transition-state theory on r2SCAN+rVV10 gives the reaction Si-N + H2 → Si-H + H-N of one molecule with one Si-N bond in hydrogenated amorphous silicon carbonitride (SiCN:H) with 39% H (modelled as Si36N22C28H54) (at one 1.77 Å bond picked for a low product, with the attacked Si bonded to 1 H, 1 N and 2 C, and the leaving N to 1 H and 2 Si at angles of 114° and 121° to the bond) (remark: not checked against measurements; the glass is a bond-switching model; no tunnelling or back reaction) a log10 of the pre-exponential factor in s⁻¹ at 900 °C, including the zero-point contribution of 8.7. transition-state theory on r2SCAN+rVV10 gives the reaction Si-F + H2 → Si-H + HF of one molecule with one Si-F bond in amorphous silicon oxyfluoride (SiOF) whose F atomic fraction is 7% (represented by Si36F8O68) (cleavage of one 1.58 Å bond chosen for a low-lying product, between an attacked Si bonded to 1 F and 3 O and a leaving F bonded to 1 Si) (remark: not checked against measurements; the glass is a bond-switching model; no tunnelling or back reaction) a log10 of the pre-exponential factor in s⁻¹ at 900 °C, including the zero-point contribution of 11.3. transition-state theory on r2SCAN+rVV10 gives the reaction Si-CH3 + NH3 → Si-NH2 + CH4 of one molecule with one Si-CH3 bond in porous organosilicate glass (SiCOH) with two methyl groups to three Si (modelled as Si27C18O45H54) (at one 1.84 Å bond picked for a low transition state and for a low product, with the attacked Si bonded to 3 O and 1 C, and the leaving C to 3 H and 1 Si at angles of 111°, 111° and 111° to the bond) (remark: not checked against measurements; the glass is a bond-switching model; no tunnelling or back reaction) a log10 of the pre-exponential factor in s⁻¹ at 900 °C, including the zero-point contribution of 11.0. transition-state theory on r2SCAN+rVV10 gives the reaction B-O + NH3 → B-NH2 + H-O of one molecule with one B-O bond in Si30B8O72 glass (a borosilicate with cation ratio B:Si = 4:15) (one typical scissile bond of 1.36 Å, first coordination shell of the attacked B: 3 O, of the leaving O: 1 B and 1 Si subtending 143°) (remark: not checked against measurements; the glass is a bond-switching model; no tunnelling or back reaction) a log10 of the pre-exponential factor in s⁻¹ at 900 °C, including the zero-point contribution of 13.6. transition-state theory on r2SCAN+rVV10 gives the reaction Si-C + NH3 → Si-NH2 + H-C of one molecule with one Si-C bond in amorphous SiOC (9 at.% C, no H, modeled as Si42C10O64) (at one 1.96 Å bond picked for a low product, with the attacked Si bonded to 3 O and 1 C, and the leaving C to 4 Si at angles of 105°, 106° and 127° to the bond) (remark: not checked against measurements; the glass is a bond-switching model; other bonds change too; the highest of 3 saddles; includes the molecule's move from another atom, where it may react more easily; a higher saddle may lie on the way; no tunnelling or back reaction) a log10 of the pre-exponential factor in s⁻¹ at 25 °C, including the zero-point contribution of 14.1, a log10(k/s⁻¹) at 400 °C, with the molecule already next to the bond of -3.3, a log10 of the pre-exponential factor in s⁻¹ at 400 °C, including the zero-point contribution of 13.1, a log10(k/s⁻¹) at 900 °C, with the molecule already next to the bond of 3.4 and a log10 of the pre-exponential factor in s⁻¹ at 900 °C, including the zero-point contribution of 12.8. transition-state theory on r2SCAN+rVV10 predicts that the reaction Si-C + HF → Si-F + H-C of one molecule with one Si-C bond in amorphous hydrogenated silicon carbide (a-SiC:H) containing 42 at.% hydrogen (Si40C44H60 model) (attack at Si with 1 H and 3 C nearest neighbors, breaking a typical 1.95 Å bond to C, which has 4 Si neighbors and bond angles of 108°, 109° and 110° with that bond) (remark: not checked against measurements; the glass is a bond-switching model; the highest of 2 saddles; a higher saddle may lie on the way; no tunnelling or back reaction) has a log10 of the pre-exponential factor in s⁻¹ at 900 °C, including the zero-point contribution of 12.2. transition-state theory on r2SCAN+rVV10 gives the reaction Si-O + HBr → Si-Br + H-O of one molecule with one Si-O bond in organosilica glass (SiCOH) with equimolar CH3 and Si (model composition Si22C22O33H66) (for one representative 1.63 Å Si–O bond, attacked Si coordinated by 3 O and 1 C, leaving O by 2 Si, Si–O–Si angle 148°) (remark: not checked against measurements; the glass is a bond-switching model; rough, as the saddle's unstable mode wasn't resolved; no tunnelling or back reaction) a log10 of the pre-exponential factor in s⁻¹ at 900 °C, including the zero-point contribution of 11.8. transition-state theory on r2SCAN+rVV10 gives the reaction Si-O + H2 → Si-H + H-O of one molecule with one Si-O bond in Si32P4O74 model of phosphosilicate glass with one phosphorus atom per eight silicon atoms (local geometry of one site selected for a low transition state: Si–O 1.63 Å, Si–O–Si 132°, 4 O nearest neighbours at the attacked Si, 2 Si at the leaving O) (remark: not checked against measurements; the glass is a bond-switching model; no tunnelling or back reaction) a log10 of the pre-exponential factor in s⁻¹ at 900 °C, including the zero-point contribution of 10.6. transition-state theory on r2SCAN+rVV10 gives the reaction Si-O + HF → Si-F + H-O of one molecule with one Si-O bond in normal-density amorphous SiO2 generated by bond switching (single typical site: bond length 1.63 Å, Si under attack with 4 O neighbors, departing O with 2 Si neighbors and a bond angle of 130°) (remark: not checked against measurements; the glass is a bond-switching model; no tunnelling or back reaction) a log10 of the pre-exponential factor in s⁻¹ at 900 °C, including the zero-point contribution of 12.2. transition-state theory on r2SCAN+rVV10 predicts that the reaction Si-N + H2 → Si-H + H-N of one molecule with one Si-N bond in silicon-rich hydrogenated amorphous silicon nitride (SiN:H) with 13% H (modelled as Si52N56H16) (at one 1.75 Å bond picked as typical, with the attacked Si bonded to 4 N, and the leaving N to 3 Si at angles of 125° and 127° to the bond) (remark: not checked against measurements; the glass is a bond-switching model; other bonds change too; the highest of 2 saddles; a higher saddle may lie on the way; no tunnelling or back reaction) has a log10 of the pre-exponential factor in s⁻¹ at 900 °C, including the zero-point contribution of 9.5. transition-state theory on r2SCAN+rVV10 predicts that the reaction Si-O + HF → Si-F + H-O of one molecule with one Si-O bond in amorphous SiO2 with one OH group to six Si (modelled as Si36O75H6) (at one 1.62 Å bond picked for a low product, with the attacked Si bonded to 4 O, and the leaving O to 2 Si at an angle of 138° to the bond) (remark: not checked against measurements; the glass is a bond-switching model; no tunnelling or back reaction) has a log10 of the pre-exponential factor in s⁻¹ at 25 °C, including the zero-point contribution of 13.3, a log10(k/s⁻¹) at 400 °C, with the molecule already next to the bond of 2.6, a reaction rate per bond at 400 °C in equilibrium with a gas reservoir at 1 bar (log10 of the value in s⁻¹) of 0.0, a log10 of the pre-exponential factor in s⁻¹ at 400 °C, including the zero-point contribution of 12.5, a log10(k/s⁻¹) at 900 °C, with the molecule already next to the bond of 6.5 and a reaction rate per bond at 900 °C in equilibrium with a gas reservoir at 1 bar (log10 of the value in s⁻¹) of 2.5. transition-state theory on r2SCAN+rVV10 gives the reaction Si-H + HBr → Si-Br + H2 of one molecule with one Si-H bond in amorphous SiN:H containing 20 at.% hydrogen (modeled as Si44N62H26) (cleavage of one 1.48 Å bond chosen for a low-lying product, between an attacked Si bonded to 1 H and 3 N and a leaving H bonded to 1 Si) (remark: not checked against measurements; the glass is a bond-switching model; no tunnelling or back reaction) a log10 of the pre-exponential factor in s⁻¹ at 900 °C, including the zero-point contribution of 12.8.